DFT (PBEsol) predicts that gallium aluminum nitride (GaAlN$_2$) (P3m1, no. 156) (ε$_{biax}$ = +0.5% in the (0001) plane) has an E(ε) − E(0) of 0.746 meV atom⁻¹ and a mean biaxial stress (tension positive) of 2.168 GPa.